Simulation summary

Compound; Symmetry; Functional; Remark; Energy relative to the composition-weighted average of TiNbMoCo and TiNbMoCu in their F-43m forms [meV atom⁻¹]
CuCoMo2Nb2Ti2; P-4m2; hybrid DFT (HSE06); doubtful: it includes the strain energy of another functional's geometry; -67.61